DFT results

| formula | space group | system | method | remark | result |
|---|---|---|---|---|---|
| CuBa2O3 | Immm | under uniaxial strain of -1% in the [001] direction | HSE06 | - | calculated band gap 0.00 eV |
| Cu2SnS3 | Imm2 | at 3 GPa | LDA+SOC | - | mean density of states in a window of roughly ±0.2 eV centred on EF 0.057 states/eV per atom |
| Nb2ZrCN2 | Imm2 | - | PET-OMat-S (machine-learned potential) | - | formation enthalpy -1.08 eV per atom |
| Al3PtTi2 | R-3m | - | r2SCAN | - | ρ_calc 6.604 g/cm^3; ⟨dNN⟩ 2.663 angstrom; unit-cell edge length a 5.148 angstrom; length of lattice vector c 12.22 angstrom; mean Pt-site bond distance (CN = 6) 2.521 angstrom |
| PdIn2 | Fm-3m | - | HSE06 | - | volume 21.9 Å3/atom |
| GaIn5Ba4Si2 | Imm2 | - | HSE06 | - | volume 32.6 Å3/atom |
| MgRuAl | Pmmm | - | PET-OMat-S (machine-learned potential) | without LO-TO splitting | maximum zone-center phonon frequency (no LO-TO splitting) 386 cm-1 |
| cubic perovskite CsYbCl3 | Pm-3m | +1.6% uniaxial strain along [110] | r²SCANh | - | calculated min. direct gap 2.254 eV |
| AlCsC2S3O3 | P1 | - | LDA | - | calculated band gap 1.76 eV |
| KRbSiF2Cl4 | Cm | - | r2SCAN | - | calculated band gap 5.09 eV |
| InV3 | Cmmm | - | MS-B86bl | - | volume 15.5 Å3/atom |
| YBr2Cl | P1 | - | PET-OMat-S+D3(BJ) (machine-learned potential) | - | Hill shear modulus 5.81 GPa; polycrystalline Young's modulus (Hill) 14.92 GPa; Poisson's ratio (Voigt–Reuss–Hill average) 0.284 |
| ZrLu3O | Pm-3m | - | r2SCAN | - | Poisson's ratio (Voigt–Reuss–Hill average) 0.311; longitudinal sound velocity vl (polycrystalline) 3.651 km/s; transverse sound velocity vt of the polycrystalline aggregate 1.912 km/s; θD from the mean sound velocity 230.4 K |
| Sn4MgSe5 | R-3m | -1% equibiaxial strain in (0001) | HSE06 | - | mean density of states in a window of roughly ±0.2 eV centred on EF 0.024 states/eV per atom; strain energy per atom 1.394 meV per atom; direction-averaged in-plane stress σip (positive for tension) -0.851 GPa |
| Zn2Ag2Cd4SrBa | Amm2 | - | PBEsol | - | volume 23.9 Å3/atom |
| NaRbTeI6 | P312 | - | PBEsol+D4 | - | elastic constant C11 15.35 GPa; elastic constant C12 12.14 GPa; elastic constant C13 7.53 GPa; elastic constant C33 11.88 GPa; elastic constant C44 4.54 GPa |
| V2TiZrN4 | Pmmm | - | r2SCAN | - | formation enthalpy -1.47 eV per atom |
| MnCu2GeS2Te2 | Fmm2 | - | HSE06 | - | calculated band gap 0.93 eV |
| Tl2PbCl4 | C2/m | - | AM05 | - | volume 35.4 Å3/atom |
| CdCaF4 | I41/amd | - | PBEsol | - | Hill shear modulus 35.43 GPa; polycrystalline Young's modulus (Hill) 94.71 GPa; Poisson's ratio (Voigt–Reuss–Hill average) 0.337; longitudinal sound velocity vl (polycrystalline) 5.472 km/s; transverse sound velocity vt of the polycrystalline aggregate 2.715 km/s |
| HfTe2 | P63mc | -1% equibiaxial strain in (0001) | r²SCAN+rVV10 | - | unit-cell edge length a 3.932 angstrom; length of lattice vector c 13.83 angstrom; ρ_calc 7.777 g/cm^3; ⟨dNN⟩ 2.874 angstrom; distance from hafnium to the closest atom in its first coordination shell 2.872 angstrom; maximum first-shell bond length around hafnium 2.878 angstrom |
| InAlRaTe4 | I222 | under uniaxial strain of -1.2% in the [100] direction | r2SCAN | - | lowest optical-branch frequency at the BZ center (negative for an imaginary mode) 23.85 cm-1 |
| PbCdAs2 | P-4m2 | fixed CdSnAs2 cell | HSE06 | - | mean density of states in a window of roughly ±0.2 eV centred on EF 0.051 states/eV per atom |
| Cu2Au3V | P4/mmm | fixed VPd3Cu2 cell | PBEsol | - | c-axis resistivity scaling figure of merit (ρ0λ) 12.04 10⁻¹⁶ Ω m² |